Computed values

## USc2Rh5B2 (space group P4/mbm)
r²SCAN results
remark: the magnetic order is undecided
maximum local magnetic moment: 1.62 μ_B
magnetization: 0.14 T
unsigned degree of spin polarisation at E$_F$: 40 %
E(lowest non-FM order) − E(FM): 3 meV per magnetic atom

## EuSc2O4 (space group No. 63)
r²SCAN results
maximum local magnetic moment: 6.56 μ_B
magnetization: 0.00 T
unsigned degree of spin polarisation at E$_F$: 0.0 %
E(lowest non-FM order) − E(FM): -6 meV per magnetic atom

## MgTiVO$_4$ (space group P4$_1$22)
r²SCAN+rVV10 results
maximum local magnetic moment: 1.87 μ_B
magnetization: 0.00 T
E(lowest non-FM order) − E(FM): -126.4 meV per magnetic atom

## Li$_2$CoBr$_2$Cl$_2$ (space group Imma)
r²SCAN+rVV10 results
maximum local magnetic moment: 2.58 μ_B
magnetization: 0.00 T
E(lowest non-FM order) − E(FM): -4 meV per magnetic atom